Calculated properties

the aqueous equilibrium [Mg(H2O)6]²⁺ + F⁻ ⇌ [MgF(H2O)5]⁺ + H2O by ωB97M-V/SMD//B3LYP-D4 with no outer waters (remark: this method missed its lab check; the method's mean absolute error on like measurements is 8.1 log units) -> log10 of the association constant at 25 °C 14.0, standard reaction Gibbs energy at 25 °C -79.9 kJ/mol
alpha-Al2O3, N_O defect, charge -1, atom: O with 4 Al at 1.81 to 2.01 Å, 2.6 Å from the defect by HSE06 ΔSCF on r2SCAN geometries (remark: such values missed their lab check) -> O 1s XPS chemical shift relative to the defect-free host -0.76 eV
CH3F adsorbed on tetragonal MoSi2(110) with mixed Mo/Si termination by rev-vdW-DF2 -> vibrational zero-point energy change accompanying adsorption 0.03 eV, net adsorbate charge (Bader partitioning of the electron density) -0.03 e, adsorption-induced work function change at a coverage of one adsorbate per 1.25 nm² -0.55 eV, top harmonic vibrational frequency of the adsorbed species 3067 cm⁻¹
indium antimonide (InSb) (F-43m), C_Sb at the (111) intrinsic stacking fault, net charge -1, measured from its energy in the bulk on whichever side of the polar fault is lower in energy by PBEsol on rescaled r2SCAN geometries (VASP) (remark: not checked against measurements; the reference site may not be converged; uncertain by about 0.005 eV from the potential step across the fault) -> site energy at 0.5 Å from the fault center toward the anion face (hexagonal stacking) 0.055 eV, E_seg (hexagonal stacking, 3.3 Å from the fault midplane toward the cation face) 0.044 eV, site energy at 4.3 Å from the fault center toward the anion face (cubic stacking) 0.026 eV
the gas-phase reaction Zr(NHMe)(NMe2)3 → ZrH(NMe2)3 + HN=CH2 by transition-state theory on CCSD(T)//PBE0-D3(BJ) (remark: not checked against measurements; the saddle lies below the separated products) -> log10(k∞/s⁻¹) at 200 °C -6.5, log10(k∞/s⁻¹) at 300 °C -3.2, log10(k∞/s⁻¹) at 400 °C -0.8
lithium nickel silicide (LiNi2Si) (Fm-3m), monocrystalline with (110) top facet, current flow along [1-10], zero surface specularity by r2SCAN + a Boltzmann size-effect model (remark: not checked against measurements; its bulk resistivity comes from a calculation that missed its lab check) -> thin-film resistivity at 295 K and 5 nm thickness 12.4 μΩ-cm, thin-film resistivity at 295 K and 10 nm thickness 9.39 μΩ-cm, thin-film resistivity at 295 K and 20 nm thickness 7.78 μΩ-cm
α-quartz SiO2, (Vac_O–As_Si) defect complex, total spin moment of 1 μB in the +2 charge state and 0 μB in the +1 charge state, with a metastable structure in the +1 charge state by DD-r2SCAN (remark: it has rearranged away from the named sites; an unsure charge correction; such values missed their lab check) -> classical (Franck-Condon) emission energy for radiative electron capture at charge +2 6.35 eV, vertical photoionization energy for electron emission from charge state +1 9.19 eV, vertical emission energy for radiative capture of a hole by the defect in charge state +1 1.39 eV, E_opt (vertical), hole photoionization to the valence band from charge +2 4.23 eV
ruthenium (0001) surface with adsorbed CN, A = 1.02 nm² by rev-vdW-DF2 (remark: at best metastable in rev-vdW-DF2) -> eΦ at an adsorbate coverage of 11.8 per nm² 8.83 eV, layer-averaged Bader charge of the adsorbates at a surface density of 11.8 nm⁻² -0.40 e
amorphous InGaZnO4 (cooled at 3 K/ps), O atom (neighbours Ga at 1.79 Å (which has 3 O), In at 2.08 Å (6 O), Zn at 2.30 Å (5 O); 3.08 Å from the defect) at an O vacancy (charge +1; the missing O was bonded to 2 In, 1 Ga and 1 Zn; nearest metals Ga at 1.6 Å, Zn at 2.0 Å, In at 2.1 Å, In at 2.5 Å and Zn at 3.3 Å) by HSE06 on r2SCAN geometries (remark: not checked against measurements; a learned potential made the glass; this form is never the stable one in HSE06) -> Fermi contact coupling A_iso of ¹⁷O -7.2 MHz, principal ¹⁷O HFCC (smallest in magnitude) 6.7 MHz, principal value of A(¹⁷O) with the second-largest magnitude 7.5 MHz, ¹⁷O hyperfine principal value (largest in magnitude) -35.9 MHz
gaseous Et2O, name: diethyl ether by B2GP-PLYP-D3(BJ)//ωB97X-D3(BJ) -> vertical ionization potential 9.78 eV, first adiabatic ionization energy 9.47 eV
aqueous Al–O bond breaking by the OH⁻ ion in a silicate of aluminum modeled as the cluster [Al(OH)3-OSi(OH)3]⁻, reactants plus 3 explicit H2O, etchant conc. 1 M, hydrolysis route by PBE0-D3(BJ)/SMD//B3LYP-D4 (remark: this method missed its lab check; continuum solvation is poor at so high a charge; the metal has fewer neighbors than in many solids, so may react far more easily than its film; the metal may hold too few waters; ωB97M-V's barriers on metals are below measured ones; forms with a further bridge, which can be much lower, were left out) -> ΔG‡(25 °C, largest rise from reactants or any earlier minimum) 45.4 kJ/mol, base-10 logarithm of the per-bond Eyring rate in s⁻¹ at 25 °C and an etchant concentration of 1 mol L⁻¹ 4.8
wurtzite AlN carrying Mg on the cation sublattice at 2.08% site occupancy and O on the anion sublattice at 2.08% site occupancy, zero stress, single Al47MgN47O SQS, homogeneous polarization switching via the nonpolar h-BN-like phase by PBEsol -> ferroelectric polarization Ps along c, half of the total reversal 2P_s 132.1 μC cm⁻²
amorphous oxide with a metal composition of In:Ga:Zn = 1:3:6, O atom (neighbours Ga at 1.85 Å (which has 4 O), Zn at 1.89 Å (2 O), Zn at 1.90 Å (4 O); 3.25 Å from the defect) at an O vacancy holding one H (charge 0; as H on metal; the missing O was bonded to 1 Ga and 3 Zn; nearest metals Zn at 1.6 Å, Zn at 1.7 Å, Zn at 1.8 Å, Zn at 3.5 Å and Zn at 3.5 Å) by r2SCAN (remark: a learned potential made the glass; this form is never the stable one in HSE06) -> local s spin magnetization inside the PAW sphere 0.006 electrons, on-site p spin magnetisation within the PAW radius 0.042 electrons
water-mediated B–F bond cleavage in aqueous [B(OH)F2–F]⁻, 3 further explicit waters, in pure water, dissociative path by ωB97M-V/C-PCM//B3LYP-D4 (remark: this method missed its lab check) -> free energy of the pre-reaction complex with respect to the isolated reactants at 25 °C 12.5 kJ/mol, Gibbs free energy of the intermediate (bond cleaved, nothing in its place) relative to the separated reactants at 25 °C 84.4 kJ/mol, G_rel of the product complex (25 °C, reference: infinitely separated reactants) 33.1 kJ/mol
BN (F-43m), Ni_i defect by r2SCAN -> minimum Ni–N interatomic distance in charge state +1 1.62 Å, minimum Ni–N interatomic distance in charge state 0 1.71 Å, minimum Ni–N interatomic distance in charge state -2 1.70 Å
amorphous oxide with a metal composition of In:Ga:Zn = 2:3:1, O atom (of a hydroxyl; neighbours Ga at 1.90 Å (which has 4 O), In at 2.12 Å (6 O); H at 1.004 Å; 1.0 Å from the defect) at interstitial H (charge -1; as a hydroxyl; nearest metals Ga at 2.5 Å, In at 2.5 Å, Ga at 2.6 Å, Ga at 3.0 Å and Ga at 3.0 Å) by HSE06 ΔSCF on r2SCAN geometries (remark: a learned potential made the glass; it may ionize in a larger cell; metals trap two of the electrons, and in HSE06 such forms are almost never as stable as charge +1; without the cell's charged background, about 0.2 eV higher per unit of positive charge) -> O 1s binding energy relative to the average for oxygen in the defect-free film 1.27 eV
clean Si0.75Ge0.25(001)-2×1, strained to the lattice of Si (−1.0%), reaction AsH3(g) → AsH2* + H* (dissociative adsorption; AsH2 goes to the Si atom and H to the Ge atom) at the two atoms of one dimer (bare Si and bare Ge), 2.36 nm² cell by transition-state theory on r2SCAN+rVV10 (remark: this method missed its lab check on barriers; one random arrangement of the alloy) -> common logarithm of the barrier-crossing frequency per free site, in s⁻¹, from the gas at 1 Torr and 400 °C 4.2, common logarithm of the barrier-crossing frequency per free site, in s⁻¹, from the gas at 1 Torr and 600 °C 3.8, common logarithm of the barrier-crossing frequency per free site, in s⁻¹, from the gas at 1 Torr and 800 °C 3.6, common logarithm of the barrier-crossing frequency per free site, in s⁻¹, from the gas at 1 Torr and 1000 °C 3.5, log10 k (s⁻¹) for barrier crossing from the adsorbed state, 400 °C 7.7, log10 k (s⁻¹) for barrier crossing from the adsorbed state, 600 °C 8.9
formation of Mo(SiH2ClO)ClF4 from MoOF4 and SiH2Cl2 via gas-phase addition by ωB97X-D3(BJ) -> 298 K reaction entropy at 1 bar -153.9 J/(mol K), change in zero-point energy on reaction 3.9 kJ/mol
amorphous oxide with a metal composition of In:Ga:Zn = 2:1:1, O atom (bonded to 1 In, 1 Ga and 1 Zn; 2.74 Å from the defect) at an O vacancy holding one H (charge +1; as H on metal; the missing O was bonded to 2 In and 1 Ga; nearest metals In at 2.1 Å, In at 2.1 Å, Ga at 2.8 Å, Zn at 3.7 Å and Ga at 3.9 Å) by LAK on r2SCAN geometries (remark: such values missed their lab check; a learned potential made the glass; includes a lasting rearrangement of the glass) -> nuclear quadrupole coupling constant C_Q of ¹⁷O 4.86 MHz
gas-phase reaction [AlMe2Br]2 → 2 AlMe2Br by ωB97M-V//PBE0-D3(BJ) -> dissociation enthalpy ΔH at 298 K 121.7 kJ/mol, ΔG (298 K, 1 bar) 65 kJ/mol, ΔG (500 K, 1 bar) 27 kJ/mol, ΔG (700 K, 1 bar) -10 kJ/mol
Pt2Al3 intermetallic (P-3m1), chlorine displaced off-center from the platinum lattice site by r2SCAN -> relaxation volume in a 180-site supercell 10.5 Å³, d_min(defect–Al) 2.15 Å, off-center displacement of the Cl defect atom 0.70 Å, Bader charge of the Cl defect atom -1.07 e
amorphous In-Ga-Zn oxide (In:Ga:Zn = 5:1:6), O atom (bonded to 1 In and 3 Zn; 2.99 Å from the defect) at an O vacancy holding one H (charge -1; as H on metal; the missing O was bonded to 1 In, 1 Ga and 2 Zn; nearest metals Zn at 2.0 Å, In at 2.1 Å, Zn at 2.3 Å, Ga at 2.4 Å and Zn at 2.9 Å) by r2SCAN (remark: such values missed their lab check; a learned potential made the glass; it may ionize in a larger cell; metals trap two of the electrons, and in HSE06 such forms are almost never as stable as charge +1) -> nuclear quadrupole coupling constant C_Q of ¹⁷O 3.95 MHz, electric-field-gradient (EFG) asymmetry η 0.46
aqueous [VOF(H2O)4]⁺, distorted octahedral, doublet by ωB97M-V/SMD//B3LYP-D4 with no outer waters -> highest occupied molecular orbital (HOMO) energy -10.184 eV, LUMO energy (may be a diffuse state) 0.200 eV, solvation energy from a continuum solvent model -392.1 kJ/mol, dipole moment μ about the centre of mass 13.73 D
rutile TiO2, (100) film strained 25% of the way to the lattice of WO2, space group Pnnm, the ideal rutile cell's axes, single domain at 0 K and fixed strain by LDA (remark: the same calculation in r2SCAN+rVV10 missed its lab check; undoped rutile TiO2 comes out much too soft) -> large-signal εr (E ⊥ film plane, ±1 MV/cm) 143, induced out-of-plane polarisation at a field of 1 MV/cm 12.60 μC cm⁻², energy density ∫E dP on charging to 1 MV/cm along the surface normal 6.04 J/cm³
free-standing 2H-WSe2 ML with Fe at one W site and an H atom adsorbed beside it by HSE06 (remark: the same atoms are lower as another defect; such sites, shapes and spins missed their lab check) -> q_Bader(Fe), charge state 0 0.95 e, dNN(H–Se), q = 0 1.48 Å, height of the H atom above the outermost atomic plane (q = 0) 1.17 Å, q_Bader(H), charge state 0 -0.07 e, net spin polarization N_↑ − N_↓ in the -1 charge state 4 Bohr magnetons, dNN(Fe–Se), q = -1 2.47 Å
gas-phase dissociative ionization e⁻ + SiHMeCl2 → SiHCl2⁺ + CH3 + 2 e⁻ by ωB97M-V//ωB97X-D3(BJ) (remark: not checked against measurements) -> thermodynamic threshold (T = 0 K) 11.70 eV
6-atom Sb nucleus on a Mo(110) substrate, lowest-energy geometry found, no chemical reaction with the support by RPBE (remark: the same calculation in r2SCAN+rVV10 missed its lab check) -> −E_form per atom of the adsorbed cluster, relative to isolated adatoms (positive = stable) -0.19 eV, per-atom atomisation energy of the adsorbed cluster into gas-phase atoms, leaving the clean slab 3.93 eV, dissociation energy into adsorbed 4-atom and 2-atom clusters -0.01 eV, dissociation energy into adsorbed 3-atom and 3-atom clusters -0.22 eV
clean, distorted cubic TaN(100) surface, surface Ta atom (bonded to 5 N, and to O of the adsorbate; 0.6 Å below the adsorbate-free surface's top heavy atom) beside reacted CO (turned into CNO (with N from the slab, on Ta)), coverage 0.65 × 10¹⁴ cm⁻² by PBEsol ΔSCF on r2SCAN+rVV10 geometries (remark: its lab check passed, but had no case like this; the thin slab distorts; the surface is metastable, as it has a lower form; includes a rearrangement of the slab; the slab is probably too thin, so it may be 0.4 eV off; its calibration, in a metal, may not carry over; other products may be lower) -> Ta 4f7/2 XPS peak position on a Fermi-referenced binding-energy scale calibrated with one measured line 23.80 eV
dissociative ionization of gaseous NiI by electron impact to form Ni⁺ + I + 2 e⁻ by ωB97M-V//ωB97X-D3(BJ) (remark: not checked against measurements; includes a large, rough spin-orbit shift) -> thermodynamic threshold (T = 0 K) 10.46 eV
In-Ga-O in the amorphous phase (In:Ga at. ratio 3:1), O atom (bonded to 4 In at 2.13 to 2.53 Å), undefected host, quenched structure no. 1 by r2SCAN (remark: such values missed their lab check; a learned potential made the glass) -> nuclear quadrupole coupling constant C_Q of ¹⁷O 2.51 MHz, electric-field-gradient (EFG) asymmetry η 0.80
bare RuAl(110), O atom (bonded to O, and to Ru of the surface; one of 2 alike) of intact adsorbed O2, coverage 1.00 per nm² by RPBE ΔSCF on r2SCAN+rVV10 geometries (remark: not checked against measurements; at best metastable, as a reacted form is lower) -> ΔEB(O 1s) relative to O bound to 2 H in H2O(g), with the adsorbate-free work function φ added to the Fermi-referenced EB -4.36 eV
YNiGe (Pnma), r2SCAN structure, axes b < a < c by r2SCAN + spin-orbit coupling -> ballistic-limit conductance per cross-sectional area, current crossing the (001) plane 0.368 ×10¹⁵ S/m², ballistic-limit conductance per cross-sectional area, current crossing the (100) plane 0.401 ×10¹⁵ S/m², ballistic-limit conductance per cross-sectional area, current crossing the (010) plane 0.589 ×10¹⁵ S/m², ballistic-limit conductance per cross-sectional area, current crossing the (110) plane 0.542 ×10¹⁵ S/m², ballistic-limit conductance per cross-sectional area, current crossing the (101) plane 0.392 ×10¹⁵ S/m², ballistic-limit conductance per cross-sectional area, current crossing the (011) plane 0.551 ×10¹⁵ S/m²